Computed values

| Compound | Case | Functional | Remark | Result |
|---|---|---|---|---|
| CO adsorbed on Si(111), with one CH3 on each top Si atom | coverage 0.87 per nm², intact | r2SCAN+rVV10 | - | shortest non-bonded adsorbate C to surface H distance 2.82 Å; largest change in C-O bond length on adsorption 0.000 Å |
| CNMe adsorbed on α-cristobalite SiO2(101) with 4.9 single silanols per nm² | coverage 0.61 per nm², intact | r2SCAN+rVV10 | - | shortest non-bonded adsorbate C to surface H distance 1.91 Å; largest change in C-N bond length on adsorption -0.007 Å; largest change in C-H bond length on adsorption 0.001 Å |
| 1,3-dimethylimidazol-2-ylidene adsorbed on TiN(111), with a full layer of NH in the places of the next N | adsorbed without dissociation, 1.08/nm² | r2SCAN+rVV10 | an idealized termination | shortest non-bonded adsorbate C to surface H distance 2.52 Å |
| SiMe3Cl adsorbed on hydroxylated rutile SnO2(110), with 4.7 terminal OH and 4.7 bridging OH per nm² | coverage 0.78 per nm², intact | r2SCAN+rVV10 | - | shortest non-bonded adsorbate C to surface H distance 2.54 Å |
| Pt(MeCp)Me3 adsorbed on amorphous InGaZnO4 with 6.9 OH per nm² | coverage 0.86 per nm², intact | r2SCAN+rVV10 | one small patch, and a learned potential made the glass; the surface is metastable, as it has a lower form | shortest non-bonded adsorbate C to surface H distance 2.22 Å; largest change in Pt-C bond length on adsorption -0.036 Å; largest change in d(C–C) from the free to the adsorbed molecule 0.013 Å |
| C5Me5H adsorbed on hydroxylated α-Al2O3(0001), with 15.3 bridging OH per nm² | coverage 0.73 per nm², intact | r2SCAN+rVV10 | - | shortest non-bonded adsorbate C to surface H distance 2.39 Å |
| CF3COOH adsorbed on diamond(100)-(2×1), with one H on each dimer atom | coverage 0.99 per nm², intact | r2SCAN+rVV10 | - | shortest non-bonded adsorbate C to surface H distance 2.52 Å; largest change in C-F bond length on adsorption 0.005 Å; largest change in C-O bond length on adsorption -0.004 Å; largest change in O-H bond length on adsorption 0.002 Å |